* bismoclite (bismuth(III) oxychloride), Cl vacancy: r²SCAN+rVV10 with HSE06 band edges (remark: further charges may be stable) number of unpaired electrons per defect of charge +1 0.00, number of unpaired electrons per defect of charge 0 1, number of unpaired electrons per defect of charge -1 0.00
* cubic Zn₂Ti₃O₈, Zn interstitial: r²SCAN with HSE06 band edges (remark: further charges may be stable) number of unpaired electrons per defect of charge +2 0.00, number of unpaired electrons per defect of charge +1 1
* trimanganese bis(orthophosphate) (Mn₃(PO₄)₂) [P2₁/c, no. 14], (102̄) slab, terminated by O over MnO: r²SCAN+U γ_surf 0.77 J m-2
* Sr₆CaZr(BO₃)₆ [R3̄, no. 148], O vacancy, frac. coords [0.01, 0.26, 0.19], Wyckoff symbol 18f: r²SCAN with HSE06 band edges zero-phonon line (ZPL) for hole capture at q = 0 3.58 eV, relaxation energy for hole capture in charge state 0 1.45 eV, average vibrational quantum for hole capture by a center of charge 0 88 meV, lower bound on the electron–phonon coupling strength (Huang–Rhys S) for hole capture at defect charge 0 16.5, classical hole capture barrier (q = 0) 0.79 eV, peak photon energy emitted if hole capture by the 0 charge state is radiative 2.14 eV